First-principles data

formula & space group & theory & remark & result \\
\hline
Y3BiO6 & P1 & r2SCAN+rVV10 & - & volume 15.4 Å³ per atom \\
CaRuSb2Te6 & Pmn21 & DFT (r2SCAN) & the magnetic order is undecided & largest atomic moment 0.23 μB; magnetisation 0.01 T; size of the spin polarisation at Fermi level 17 %; lead of parallel spins over the best other order 0.0 meV per magnetic atom \\
tetragonal Li$_{2}$WS$_{4}$ & No. 121 & r2SCAN+D4 & - & volume 24.7 Å³ per atom \\
orthorhombic GdAlO$_{2}$ & No. 31 & DFT (r2SCAN) & - & density 7.08 g/cm³; energy above competing phases 93 meV/atom; cohesive energy 6.33 eV/atom; states at Fermi level 0.04 per eV per atom \\